Simulation summary

compound & space group & functional & cell volume per atom [Å³ per atom] \\
\hline
MgAl$_{2}$As$_{2}$ & R$\bar{3}$m, rhombohedral & r²SCAN & 21.4 \\
ordered CaZr$_{0.5}$Ti$_{0.5}$O$_{3}$ & P4/mmm, tetragonal & SevenNet-l3i5 (machine-learned potential) & 13.1 \\